First-principles data

PBE gives hcp lutetium (11-20) (10.5 Å film) a mean NN distance of 3.340 angstrom, a z_max − z_min of the slab's atomic positions of 8.605 angstrom and a closest atom–atom distance of 3.337 angstrom.
PBEsol gives the (111) surface of L12 NbCo3 [Pm-3m] (8.3 Å film) a mean NN distance of 2.472 angstrom, a z_max − z_min of the slab's atomic positions of 6.132 angstrom and a closest atom–atom distance of 2.456 angstrom.
PBE gives hcp ruthenium (10-10) [P63/mmc] (4.7 Å film) a mean NN distance of 2.591 angstrom, a z_max − z_min of the slab's atomic positions of 2.841 angstrom and a closest atom–atom distance of 2.591 angstrom.
PBE predicts that the (001) surface of KSbS2 [C2/c] (8.9 Å film) has a mean NN distance of 2.635 angstrom, a z_max − z_min of the slab's atomic positions of 6.451 angstrom and a closest atom–atom distance of 2.370 angstrom.
PBE gives N4Nb3V (11-20) [P-6m2] (7.3 Å film) a mean NN distance of 2.084 angstrom, a z_max − z_min of the slab's atomic positions of 5.756 angstrom and a closest atom–atom distance of 1.915 angstrom.
PBE+D3(BJ) gives a sheet of LiGaCl4 [C2/m] (1 layer) a mean NN distance of 2.385 angstrom, a thickness d from the bottommost to the topmost atom of 2.801 angstrom, a lattice parameter a of 3.557 angstrom and a unit cell dimension b of 6.128 angstrom.
PBEsol gives the (001) surface of HfZrN2 [I41/amd] (9.0 Å film) a mean NN distance of 2.193 angstrom, a z_max − z_min of the slab's atomic positions of 6.941 angstrom and a closest atom–atom distance of 2.102 angstrom.
PBEsol gives a (110)-oriented film of AlCuGa (about 8 Å thick, with Si for the outermost Al) a mean NN distance of 2.456 angstrom, a thickness d from the bottommost to the topmost atom of 6.128 angstrom and a shortest interatomic distance between a substituted site and the remainder of the film of 2.410 angstrom.
r2SCAN gives Pb4S3SnTe2 (0 1 0) [I4mm] (9.3 Å film) a mean NN distance of 2.857 angstrom, a z_max − z_min of the slab's atomic positions of 6.492 angstrom and a closest atom–atom distance of 2.699 angstrom.
PBE predicts that strontium carbonate (1 1 0) [Pnma] (11.2 Å film) has a mean NN distance of 1.531 angstrom, a z_max − z_min of the slab's atomic positions of 11.00 angstrom and a closest atom–atom distance of 1.272 angstrom.
PBEsol gives GeNiPdSi (1 0 0) [Pmn21] (10.3 Å film) a mean NN distance of 2.331 angstrom, a z_max − z_min of the slab's atomic positions of 8.692 angstrom and a closest atom–atom distance of 2.272 angstrom.
PBEsol gives zirconium titanate (1 0 0) [C2/m] (15.2 Å film) a mean NN distance of 1.962 angstrom, a z_max − z_min of the slab's atomic positions of 14.06 angstrom and a closest atom–atom distance of 1.898 angstrom.